Calculations on an unsupported 8-cation-layer HfO<sub>2</sub> (111) slab cleaved from the monoclinic P21/c phase (nothing adsorbed on either face) with one-shot HSE06 on r2SCAN+rVV10 orbitals and geometries (remark: not checked against measurements; the k-mesh can miss a band edge) yield an electron affinity measured from the bulk E<sub>C</sub> to the mean of the two surface vacuum levels of 2.38 eV.
Calculations on a free-standing (111) slab of polar orthorhombic (Pca21) ZrO<sub>2</sub> with 8 cation layers (uncapped clean surfaces, c-axis polar) with r2SCAN+rVV10 (remark: not checked against measurements; the k-mesh can miss a band edge) yield an EA (bulk band edge, positive polar face) of 1.76 eV and an electron affinity of the P− face measured from the bulk E<sub>C</sub> of 4.31 eV.